Calculated properties

transition-state theory on rev-vdW-DF2//r2SCAN+rVV10 (no better than guessing on published processes) run on pair of bare Cu(111) and, as its reference, amorphous SiO2 with 4.1 OH/nm², initial uptake of tetraisopropoxohafnium after the inhibitor butanethiol (100 Pa; a layer with a one-molecule gap in each cell wherever it stays), at 10 Pa precursor (remark: this method missed its lab check on sticking probabilities; first steps on ideal surfaces, not a film's selectivity; one patch of a glass that a learned potential made; the slab has a lower form; this approach missed its lab check on selectivity; uptake on Cu(111) may be too high) finished: lg of the substrate-to-substrate uptake rate ratio, Cu(111) divided by SiO2, T = 150 °C = -22.2, lg of the substrate-to-substrate uptake rate ratio, Cu(111) divided by SiO2, T = 250 °C = -19.5